Computed values

## a-SiO2 with a surface OH coverage of 4.1 per nm², HfCl4 adsorbed on a full inhibitor layer of butyltrihydroxysilane (bound by Si(nBu)(OH)3 + H* → SiC4H11O2* + H2O; 2.8 per nm²), less one molecule per cell,, 1.45 nm² periodic slab model
transition-state theory on optB88-vdW//r2SCAN+rVV10 results
remark: not checked against measurements; one patch of a glass that a learned potential made; the slab has a lower form; with estimated vibrations
Arrhenius parameter Ea of molecular desorption at 250 °C: 1.74 eV
log10 k_des (k_des in s⁻¹) for desorption of the intact molecule at 150 °C: -2.3
log10 k_des (k_des in s⁻¹) for desorption of the intact molecule at 250 °C: 1.7
log10 k_des (k_des in s⁻¹) for desorption of the intact molecule at 350 °C: 4.4